Calculated properties

Calculations on tetragonal ordered Ba$_{0.5}$Ca$_{0.5}$Sr$_2$InO (I4/mmm) with r²SCAN (remark: doubtful: the cell and its end members may not have kept one structure) yield an alloy formation enthalpy from the P4/mmm parent compounds BaSr$_2$InO and CaSr$_2$InO of 12.83 meV/atom.